{"compound": "iron cobalt boride Fe3Co5B4", "space_group": "#38", "system": "+2% uniaxial strain along [010]", "method": "PBE", "density of states within about 0.4 eV of the Fermi level [states/eV per atom]": 0.890, "spin polarisation near the Fermi level [%]": -39.42, "largest spin moment on one atom [μB]": 2.133, "energy relative to the unstrained cell [meV/atom]": 2.065, "uniaxial stress, positive in tension [GPa]": 4.334}